DFT results

1. a-InGaZnO (In:Ga:Zn = 1:2:1), O atom (bonded to 1 In, 1 Ga and 1 Zn; 3.03 Å from the defect) at an O vacancy (charge +2; the missing O was bonded to 1 In and 2 Ga; nearest metals In at 2.4 Å, Ga at 2.4 Å, Zn at 2.7 Å, Zn at 2.8 Å and Zn at 3.0 Å): r²SCAN (remark: such values missed their lab check; a learned potential made the glass) quadrupole coupling C_Q of ¹⁷O 5.42 MHz, field-gradient asymmetry η 0.29
2. amorphous In-Ga-Zn oxide (In:Ga:Zn = 3:1:1), O atom (bonded to 3 In and 1 Zn; 3.40 Å from the defect) at an O vacancy holding one H (charge -1; as H on metal; the missing O was bonded to 3 In and 1 Ga; nearest metals Ga at 1.6 Å, In at 1.8 Å, In at 2.3 Å, In at 2.7 Å and In at 3.4 Å): HSE06 on r2SCAN geometries (remark: such values missed their lab check; a learned potential made the glass; metals trap two of the electrons, and in HSE06 such forms are almost never as stable as charge +1) quadrupole coupling C_Q of ¹⁷O -3.46 MHz
3. amorphous In-Ga-Zn oxide (In:Ga:Zn = 1:3:2), O atom (bonded to 2 Ga and 1 Zn; 3.19 Å from the defect) at an O vacancy (charge 0; the missing O was bonded to 1 In and 2 Ga; nearest metals Ga at 1.8 Å, In at 1.8 Å, Ga at 2.8 Å, Ga at 3.3 Å and Zn at 3.3 Å): r²SCAN (remark: such values missed their lab check; a learned potential made the glass; the sign means little, as η is near 1) quadrupole coupling C_Q of ¹⁷O -3.72 MHz, field-gradient asymmetry η 0.99
4. amorphous Ga-Zn oxide (Ga:Zn = 2:1), O atom (bonded to 2 Ga and 2 Zn at 1.86 to 2.07 Å), defect-free, quenched sample 3: r²SCAN (remark: such values missed their lab check; a learned potential made the glass) quadrupole coupling C_Q of ¹⁷O -2.52 MHz, field-gradient asymmetry η 0.77
5. a-In-Zn-O (cation ratio In:Zn = 2:1), O atom (bonded to 4 In; 3.41 Å from the defect) at an O vacancy holding two H (charge 0; as two H on metals; the missing O was bonded to 4 In; nearest metals In at 1.9 Å, In at 2.1 Å, In at 2.4 Å, In at 2.6 Å and In at 3.4 Å): r²SCAN (remark: such values missed their lab check; a learned potential made the glass) quadrupole coupling C_Q of ¹⁷O -2.07 MHz, field-gradient asymmetry η 0.71
6. a-InGaZnO (In:Ga:Zn = 4:1:1), O atom (bonded to 3 In and 1 Ga at 1.87 to 2.33 Å), defect-free, quenched sample 6: r²SCAN (remark: such values missed their lab check; a learned potential made the glass) quadrupole coupling C_Q of ¹⁷O 2.67 MHz, field-gradient asymmetry η 0.11
7. a-In-Ga-O (cation ratio In:Ga = 1:1), O atom (bonded to 3 In and 1 Ga; 3.57 Å from the defect) at an O vacancy (charge 0; the missing O was bonded to 3 In and 1 Ga; nearest metals Ga at 1.6 Å, In at 2.1 Å, In at 2.6 Å, In at 2.6 Å and Ga at 3.6 Å): LAK on r2SCAN geometries (remark: such values missed their lab check; a learned potential made the glass) quadrupole coupling C_Q of ¹⁷O -2.20 MHz
8. a-In-Zn-O (cation ratio In:Zn = 1:3), O atom (bonded to 2 In and 2 Zn; 3.63 Å from the defect) at an O vacancy holding one H (charge +1; as H on metal; the missing O was bonded to 3 In and 1 Zn; nearest metals In at 2.0 Å, In at 2.3 Å, Zn at 2.6 Å, In at 2.7 Å and In at 3.6 Å): LAK on r2SCAN geometries (remark: such values missed their lab check; a learned potential made the glass; the sign means little, as η is near 1) quadrupole coupling C_Q of ¹⁷O 2.44 MHz
9. a-In-Ga-O (cation ratio In:Ga = 3:1), O atom (bonded to 4 In; 2.61 Å from the defect) at an O vacancy holding two H (charge 0; as two H on metals; the missing O was bonded to 4 In; nearest metals In at 2.2 Å, In at 2.2 Å, In at 2.2 Å, In at 2.4 Å and In at 3.7 Å): LAK on r2SCAN geometries (remark: such values missed their lab check; a learned potential made the glass) quadrupole coupling C_Q of ¹⁷O -3.01 MHz
10. a-InGaZnO (In:Ga:Zn = 2:1:2), O atom (bonded to 1 In, 1 Ga and 1 Zn; 3.51 Å from the defect) at an O vacancy (charge 0; the missing O was bonded to 1 Ga and 3 Zn; nearest metals Zn at 1.2 Å, Ga at 1.9 Å, Zn at 2.3 Å, Zn at 2.6 Å and Zn at 3.6 Å): LAK on r2SCAN geometries (remark: such values missed their lab check; a learned potential made the glass) quadrupole coupling C_Q of ¹⁷O 5.01 MHz
11. amorphous In-Ga-Zn oxide (In:Ga:Zn = 2:1:1), O atom (bonded to 3 In and 1 Ga at 1.84 to 2.36 Å), defect-free, quenched sample 8: r²SCAN (remark: such values missed their lab check; a learned potential made the glass) quadrupole coupling C_Q of ¹⁷O -2.05 MHz, field-gradient asymmetry η 0.61
12. a-In-Ga-O (cation ratio In:Ga = 1:2), O atom (bonded to 2 In and 2 Ga; to 1 In and 2 Ga without the defect; 2.58 Å from the defect) at an O vacancy holding one H (charge +1; as H on metal; the missing O was bonded to 1 In and 3 Ga; nearest metals Ga at 1.9 Å, Ga at 1.9 Å, Ga at 2.2 Å, In at 2.3 Å and Ga at 3.4 Å): r²SCAN (remark: such values missed their lab check; a learned potential made the glass) quadrupole coupling C_Q of ¹⁷O -1.24 MHz, field-gradient asymmetry η 0.62
13. a-InGaZnO (In:Ga:Zn = 3:2:1), O atom (bonded to 2 In and 1 Ga; 2.79 Å from the defect) at interstitial H (charge -1; as H on metal; nearest metals In at 1.8 Å, In at 1.9 Å, Zn at 3.0 Å, In at 3.2 Å and Ga at 3.2 Å): LAK on r2SCAN geometries (remark: such values missed their lab check; a learned potential made the glass; usually not the lowest form at this charge; includes a lasting rearrangement of the glass) quadrupole coupling C_Q of ¹⁷O 4.40 MHz
14. a-In-Ga-O (cation ratio In:Ga = 1:5), O atom (bonded to 3 Ga at 1.86 to 1.95 Å) (the lower in coupling of 2 such), defect-free, quenched sample 7: HSE06 on r2SCAN geometries (remark: such values missed their lab check; a learned potential made the glass) quadrupole coupling C_Q of ¹⁷O 5.03 MHz
15. a-Ga-Zn-O (cation ratio Ga:Zn = 1:1), O atom (bonded to 1 Ga and 3 Zn at 1.86 to 2.11 Å), defect-free, quenched sample 6: r²SCAN (remark: such values missed their lab check; a learned potential made the glass) quadrupole coupling C_Q of ¹⁷O -2.85 MHz, field-gradient asymmetry η 0.71
16. a-InGaZnO (In:Ga:Zn = 5:1:3), O atom (bonded to 4 In; 2.88 Å from the defect) at an O vacancy holding one H (charge +1; as H on metal; the missing O was bonded to 4 In; nearest metals In at 2.0 Å, In at 2.0 Å, In at 2.3 Å, In at 3.6 Å and In at 3.6 Å): LAK on r2SCAN geometries (remark: such values missed their lab check; a learned potential made the glass) quadrupole coupling C_Q of ¹⁷O 3.29 MHz
17. a-InGaZnO (In:Ga:Zn = 1:1:4), O atom (bonded to 2 In and 2 Zn; 2.75 Å from the defect) at an O vacancy holding one H (charge -1; as H on metal; the missing O was bonded to 1 Ga and 2 Zn; nearest metals Zn at 1.4 Å, Ga at 1.8 Å, Zn at 2.0 Å, Zn at 3.4 Å and In at 3.6 Å): r²SCAN (remark: such values missed their lab check; a learned potential made the glass; it may ionize in a larger cell; metals trap two of the electrons, and in HSE06 such forms are almost never as stable as charge +1) quadrupole coupling C_Q of ¹⁷O 1.14 MHz, field-gradient asymmetry η 0.38
18. a-InGaZnO (In:Ga:Zn = 10:1:1), O atom (bonded to 3 In and 1 Ga; to 2 In and 1 Ga without the defect; 2.91 Å from the defect) at an O vacancy (charge +2; the missing O was bonded to 4 In; nearest metals In at 2.0 Å, In at 2.2 Å, In at 2.3 Å, In at 2.3 Å and Ga at 3.4 Å): r²SCAN (remark: such values missed their lab check; a learned potential made the glass) quadrupole coupling C_Q of ¹⁷O -3.80 MHz, field-gradient asymmetry η 0.52
19. a-In-Zn-O (cation ratio In:Zn = 5:1), O atom (bonded to 2 In and 1 Zn; 1.56 Å from the defect) at interstitial H (charge -1; as a hydroxyl; nearest metals Zn at 2.3 Å, Zn at 2.6 Å, In at 2.7 Å, In at 2.7 Å and In at 3.0 Å): HSE06 on r2SCAN geometries (remark: such values missed their lab check; a learned potential made the glass; it may ionize in a larger cell; metals trap two of the electrons, and in HSE06 such forms are almost never as stable as charge +1; includes a lasting rearrangement of the glass; the sign means little, as η is near 1) quadrupole coupling C_Q of ¹⁷O 3.74 MHz
20. amorphous Ga-Zn oxide (Ga:Zn = 1:2), O atom (bonded to 1 Ga and 3 Zn; 3.66 Å from the defect) at interstitial H (charge +1; as a hydroxyl; nearest metals Zn at 2.2 Å, Ga at 2.5 Å, Zn at 2.5 Å, Zn at 2.9 Å and Ga at 3.0 Å): HSE06 on r2SCAN geometries (remark: such values missed their lab check; a learned potential made the glass; the sign means little, as η is near 1) quadrupole coupling C_Q of ¹⁷O -3.75 MHz
21. a-In-Zn-O (cation ratio In:Zn = 1:5), O atom (bonded to 4 Zn at 1.96 to 2.08 Å) (the higher in coupling of 2 such), defect-free, quenched sample 5: HSE06 on r2SCAN geometries (remark: such values missed their lab check; a learned potential made the glass) quadrupole coupling C_Q of ¹⁷O -2.23 MHz
22. a-Ga-Zn-O (cation ratio Ga:Zn = 1:5), O atom (bonded to 2 Ga and 1 Zn; 3.14 Å from the defect) at interstitial H (charge -1; as H on metal; nearest metals Zn at 1.5 Å, Zn at 2.0 Å, Zn at 2.7 Å, Zn at 2.8 Å and Zn at 3.0 Å): HSE06 on r2SCAN geometries (remark: such values missed their lab check; a learned potential made the glass; usually not the lowest form at this charge) quadrupole coupling C_Q of ¹⁷O 5.36 MHz
23. a-InGaZnO (In:Ga:Zn = 1:4:1), O atom (bonded to 2 Ga and 1 Zn at 1.82 to 2.22 Å), defect-free, quenched sample 5: HSE06 on r2SCAN geometries (remark: such values missed their lab check; a learned potential made the glass; the sign means little, as η is near 1) quadrupole coupling C_Q of ¹⁷O 5.92 MHz
24. a-InGaZnO (In:Ga:Zn = 1:3:6), O atom (bonded to 1 Ga and 3 Zn; 3.05 Å from the defect) at interstitial H (charge +1; as a hydroxyl; nearest metals Zn at 2.3 Å, Zn at 2.4 Å, Zn at 2.5 Å, Ga at 2.8 Å and Zn at 2.8 Å): r²SCAN (remark: such values missed their lab check; a learned potential made the glass) quadrupole coupling C_Q of ¹⁷O 2.66 MHz, field-gradient asymmetry η 0.76